Measurements on In2O3 (Ia-3) find a formation enthalpy of -934.5 kJ/mol. In2O3 (space group Pbcn) was studied in PBEsol, where its formation energy per atom equals -1.65 eV/atom. Within SevenNet-0 (machine-learned potential), KNaSbNbO6 (space group F-43m) is found to have a formation energy per atom of -2.01 eV/atom. SrHfZn₃CdSb₄ (space group Pm, No. 6) was studied in LAK (remark: doubtful: it includes the strain energy of another functional's geometry), where its formation energy per atom equals -0.17 eV/atom. V₂W₂S₇Se (space group Pm, No. 6) was studied in optB88-vdW, where its formation energy per atom equals -0.98 eV/atom. HfWN₂ (space group P6̄m2, No. 187) was studied in PBEsol (remark: doubtful: it includes the strain energy of another functional's geometry), where its formation energy per atom equals -1.28 eV/atom. Within PBE+D3(BJ), HfSnS2Se2 (space group Cm) is found to have a formation energy per atom of -0.93 eV/atom. CoSnCl₆ (space group R3, No. 146) was studied in rev-vdW-DF2, where its formation energy per atom equals -0.93 eV/atom. Within r2SCAN+rVV10, Sc₂GaAlO₆ (space group R3, No. 146) (remark: doubtful: it includes the strain energy of another functional's geometry) is found to have a formation energy per atom of -3.32 eV/atom.